Computed values

cubic CdO (Fm-3m, cubic)
functional: PET-OMat-S (machine-learned potential)
B0: 122 GPa
experimental value: bulk modulus 148 GPa (halite, static compression)

monoclinic Sr (C2/m, monoclinic)
functional: PBEsol
remark: doubtful: differences from other cells or methods may come from unequal k-meshes, smearings or other settings
B0: 13 GPa
experimental value: Sr (Fm-3m): bulk modulus 11.8 GPa (isothermal)

cubic Mg2Sn
functional: PBEsol
B0: 44 GPa
experimental value: bulk modulus 41.66 GPa (298 K, adiabatic)

Li2In (Cmcm)
functional: r2SCAN
B0: 30 GPa

orthorhombic Al4PAs3 (Pmm2, orthorhombic)
functional: PET-MAD-S 1.6 (machine-learned potential)
B0: 70 GPa

orthorhombic CoVO4 (Cmmm, orthorhombic)
functional: CHGNet 0.3.0 (machine-learned potential)
B0: 63 GPa

body-centered cubic Nb
functional: WC
B0: 182 GPa
experimental value: bulk modulus 170 GPa (bcc)

trigonal InGa4AlN6 (P3m1, trigonal)
functional: GFN1-xTB (tight binding)
B0: 95 GPa

monoclinic Mg (C2/m, monoclinic)
functional: PBE
B0: 37 GPa
experimental value: Mg (hcp, P63/mmc): bulk modulus 35.4 GPa (polycrystal)

LiAgH2 (Pmn21)
functional: PBEsol
B0: 50 GPa

hexagonal-diamond Ge (P63/mmc, hexagonal)
functional: GFN1-xTB (tight binding)
B0: 70 GPa
experimental value: Ge (diamond, Fd-3m): bulk modulus 75 GPa (300 K)

hexagonal RbSr2AsBr2 (P-6m2, hexagonal)
functional: PBEsol
B0: 25 GPa

cubic AuLiGa (F-43m, cubic), in the AuZnGa lattice
functional: PBEsol
B0: 63 GPa

trigonal SnSi2 (P-3m1, trigonal), in the GeSi2 lattice
functional: PET-OMAD-S (machine-learned potential)
B0: 128 GPa

PdPtSi (P-62m)
functional: PET-OMat-S (machine-learned potential)
B0: 189 GPa

orthorhombic Ag3Cu3Bi2 (Pmm2, orthorhombic)
functional: PET-OMat-S (machine-learned potential)
B0: 74 GPa

ZrRh (Pm-3m)
functional: r2SCAN
B0: 175 GPa

Ge6Sn2Se7Te (Pm)
functional: PET-OMAD-S (machine-learned potential)
B0: 42 GPa

cubic Cs2NaAlF6 (Fm-3m, cubic), in the Cs2NaFeF6 lattice
functional: CHGNet 0.3.0 (machine-learned potential)
B0: 28 GPa

tetragonal Al2AsSb (P4/mmm, tetragonal), in the Al2PSb lattice
functional: PBEsol
B0: 95 GPa

trigonal Hg2SeTe (P3m1, trigonal)
functional: LDA
B0: 51 GPa

tetragonal Mn2HgTe3 (I-4m2, tetragonal)
functional: PET-OMat-S (machine-learned potential)
remark: not the ground state
B0: 32 GPa

tetragonal Be2TeS (P-4m2, tetragonal)
functional: PBE
B0: 70 GPa

spinel CdIn2O4
functional: PBE
remark: doubtful
B0: 126 GPa